Computed values

| compound | space group | theory | field gradient Vzz (Sr) [×10²¹ V/m²] | field gradient Vzz (Y) [×10²¹ V/m²] | field gradient Vzz (Sb) [×10²¹ V/m²] | field gradient Vzz (O) [×10²¹ V/m²] | field gradient's asymmetry (O) | quadrupole coupling size (O) [MHz] |
|---|---|---|---|---|---|---|---|---|
| YSr₂SbO₆ | Fm3̄m | r²SCAN | 0.00 | 0.00 | 0.00 | 5.21 | 0.00 | 3.23 |